{"compound": "Cr12Ga2Sn", "space_group": "I4/m", "method": "r²SCAN", "crystallographic density Dx [g cm⁻³]": 8.007, "average nearest-neighbour interatomic distance [Å]": 2.457, "unit-cell parameter a [Å]": 6.467, "c-axis lattice parameter [Å]": 8.748, "mean nearest-neighbour (NN) distance of tin for a coordination number of 14 [Å]": 2.733, "mean nearest-neighbour (NN) distance of gallium for a coordination number of 14 [Å]": 2.687}
{"compound": "Hf2NbVN4", "space_group": "Cm", "system": "neutral N vacancy (next to 4 Hf, 1 Nb and 1 V), 32-atom cell", "method": "HSE", "average DOS within approximately ±0.4 eV of the Fermi level [states/eV per atom]": 0.188}
{"compound": "Ba2CaRuO6", "space_group": "Fm-3m", "system": "(110) surface, 11.7 Å film", "method": "HSE", "remark": "not the ground state; doubtful: it includes the strain energy of another functional's geometry", "surface formation energy [J m⁻²]": 0.66}
{"compound": "BaCuO6I", "space_group": "#149", "method": "N12", "theoretical largest Eg near the Fermi energy [eV]": 0.457, "theoretical ε(lowest unoccupied) − ε(highest occupied) [eV]": 0.457}
{"compound": "LaIr2Al3", "space_group": "#191", "system": "Y(La), 1 of 6 replaced", "method": "HSE", "remark": "doubtful: it includes the strain energy of another functional's geometry", "substitutional energy [eV]": -0.37}
{"compound": "LaRhSi2", "space_group": "#11", "system": "neutral Vac(Si) (6-fold site), 32-site supercell", "method": "r²SCAN", "mean outward displacement of first-shell atoms from the defect site [Å]": 0.063, "largest atomic shift in the host crystal [Å]": 0.209}
{"compound": "MoNi3", "space_group": "#223", "system": "neutral Vac(Mo), 32-atom host supercell, Ni-rich regime", "method": "PET-OMat-S (machine-learned potential)", "energy of formation [eV]": 2.11}
{"compound": "CrIr2Pd", "space_group": "R-3m", "system": "(11-20) surface, 13.4 Å film", "method": "GGA-PBEsol", "average DOS within approximately ±0.2 eV of the Fermi level [states/eV per atom]": 1.033}
{"compound": "MgCd2Se3", "space_group": "#9", "method": "GGA-PBEsol", "orientationally averaged effective hole mass (harmonic average) [m₀]": 0.277}
{"compound": "Zn2Sn2As3Sb", "space_group": "#5", "system": "Au(Zn), 1 of 8 replaced", "method": "r²SCAN", "substitutional energy [eV]": 1.01}
{"compound": "CaIr2O6", "space_group": "#162", "system": "(11-20) surface, film thickness 5.2 Å", "method": "GGA-PBEsol", "net magnetization [μ_B/atom]": 0.00}
{"compound": "AuInSb", "space_group": "F-43m", "system": "(110) surface, 11.8 Å film", "method": "LDA", "E_vac − EF [eV]": 4.60}
{"compound": "Cs5CuO2Te", "space_group": "#123", "system": "Cd(Cu), 1 of 4 replaced", "method": "r²SCAN", "substitutional energy [eV]": 1.24}
{"compound": "FeGa4Al", "space_group": "#140", "system": "In(Al), 1 of 4 replaced", "method": "AM05", "remark": "doubtful", "spin polarisation of the electronic states near the Fermi level [%]": -1.13, "net μ_spin per cell [μ_B]": 0.116, "largest on-site spin moment [μ_B]": 0.040}
{"compound": "SrCa3Zn", "space_group": "#8", "system": "(010) surface, film thickness 4.1 Å", "method": "AM05", "remark": "doubtful: it includes the strain energy of another functional's geometry", "surface formation energy [J m⁻²]": 0.74}
{"compound": "Y2Pd2Ga3", "space_group": "#12", "system": "neutral Vac(Pd), 28-atom supercell, elemental reference states", "method": "GGA-PBEsol", "energy of formation [eV]": 2.12}
{"compound": "RuNi3Al4", "space_group": "#123", "system": "(110) surface, film thickness 6.2 Å", "method": "r2SCAN+rVV10", "E_vac − EF [eV]": 4.87}
{"compound": "Ti5C4N", "space_group": "#166", "method": "TM", "average DOS within approximately ±0.4 eV of the Fermi level [states/eV per atom]": 0.219}
{"compound": "AgCoF4", "space_group": "#65", "system": "(010) surface, film thickness 10.9 Å", "method": "r2SCAN+rVV10", "remark": "not the ground state", "net magnetization [μ_B/atom]": 0.67}
{"compound": "BaNiPdP4", "space_group": "#119", "method": "OFR2", "remark": "doubtful: it includes the strain energy of another functional's geometry", "enthalpy of mixing ΔH_mix from the I4/mmm end members BaPd2P4 and BaNi2P4 [meV atom⁻¹]": 14.73}
{"compound": "TaW3Se8", "space_group": "#44", "system": "neutral W(Se) (site 1 of 4), 24-atom supercell, elemental reference states", "method": "LDA", "remark": "doubtful: it includes the strain energy of another functional's geometry", "energy of formation [eV]": 4.77}
{"compound": "SnPtSSe3", "space_group": "#8", "system": "nanosheet, number of layers: 1", "method": "r2SCAN+rVV10", "remark": "doubtful", "ionization potential (IP) [eV]": 5.96}
{"compound": "Sc4AuGa3", "space_group": "P4/mmm", "system": "Pt substituting for Au, 1 in 4", "method": "r²SCAN", "substitutional energy [eV]": -0.97}
{"compound": "NbMoS4", "system": "Al(Mo) in a sheet, biaxial strain ε∥ = +4%, Al doping level 16.7%", "method": "GGA-PBEsol", "average DOS within approximately ±0.4 eV of the Fermi level [states/eV per atom]": 0.463}